Computed values

[ωB97M-V//r²SCAN+rVV10] amorphous SiO2 surface with an OH density of 4.1 nm⁻², reaction [C5H9O2]* + Hf(NMe2)4 → NMe2* + [C5H9O2]Hf(NMe2)3 (Hf(NMe2)4 = tetrakis(dimethylamido)hafnium) at a full inhibitor layer of pivalic acid (bound by tBuCOOH + OH* → C5H9O2* + H2O; 2.8 per nm²), less one molecule per cell,, supercell area of 1.45 nm² (remark: not checked against measurements; an unconfirmed saddle; one patch of a glass that a learned potential made; the slab has a lower form): transition-state energy (relative to the separated reactants) = -0.06 eV, activation barrier (from the adsorbed state) = 1.02 eV